Task: estimate the r²SCAN result for HfZr2N4 (R-3m, no. 166).
Answer: bulk elastic modulus 217 GPa

Q: What does r²SCAN give for Co5Pt4 (Fm-3m, no. 225)?
A: The mean atomic volume is 13.1 Å³/atom.